Computed values

According to PBE0, the complex formed by a substitutional La impurity at the Hf site and a substitutional Si impurity at the Hf site (La_Hf–Si_Hf) in monoclinic HfO2 (space group P2_1/c, no. 14) has a metastable (1+/0) defect level above the top of the valence band of 0.71 eV.
At the HSE level, the complex formed by a substitutional C impurity at the O site and F in an interstitial position (C_O–F_i) in monoclinic O2Zr (space group P2_1/c, no. 14) (remark: C_O–F_i can rearrange into a lower defect) shows a metastable (2-/3-) defect level above the top of the valence band of 2.91 eV and a metastable (2-/3-) defect level below the bottom of the conduction band of 2.30 eV.